Simulation summary

Y6Sb2As3Te (No. 12) | r2SCAN+rVV10 | second-order elastic constant C11: 172 GPa | second-order elastic constant C12: 25.1 GPa | second-order elastic constant C13: 28.8 GPa | second-order elastic constant C22: 138 GPa | second-order elastic constant C23: 63.0 GPa | second-order elastic constant C33: 134 GPa
Au5Si2Bi2 (No. 2) | r2SCAN | second-order elastic constant C11: 70.0 GPa | second-order elastic constant C12: 56.7 GPa | second-order elastic constant C13: 57.9 GPa | second-order elastic constant C22: 98.1 GPa | second-order elastic constant C23: 78.4 GPa | second-order elastic constant C33: 153 GPa
Na2CoU2(C2O4)6·4H2O (P-1) | r2SCAN+U | second-order elastic constant C11: 110 GPa | second-order elastic constant C12: 17.7 GPa | second-order elastic constant C13: 22.2 GPa | second-order elastic constant C22: 91.1 GPa | second-order elastic constant C23: 26.9 GPa | second-order elastic constant C33: 68.5 GPa
Ca3Ga2Ge3O12 garnet | r2SCAN | second-order elastic constant C11: 258 GPa | second-order elastic constant C12: 93.1 GPa | second-order elastic constant C44: 80.5 GPa
C4H11BBrF4N (No. 11) | r2SCAN+rVV10 | second-order elastic constant C44: 7.6 GPa | second-order elastic constant C55: 7.4 GPa | second-order elastic constant C66: 11.7 GPa | second-order elastic constant C15: -1.5 GPa | second-order elastic constant C25: 0.6 GPa | second-order elastic constant C35: -0.6 GPa
CaCO3-IIIb | r2SCAN | second-order elastic constant C45: 4.5 GPa | second-order elastic constant C46: -1.1 GPa | second-order elastic constant C56: -3.0 GPa
Nb4Ir5Sb5 (No. 82) | r2SCAN | second-order elastic constant C16: -9.4 GPa
Cs2Li2NpS4 (No. 12) | r2SCAN+rVV10 | second-order elastic constant C44: 13.3 GPa | second-order elastic constant C55: 19.3 GPa | second-order elastic constant C66: 28.9 GPa | second-order elastic constant C15: 0.3 GPa | second-order elastic constant C25: 0.2 GPa | second-order elastic constant C35: 4.4 GPa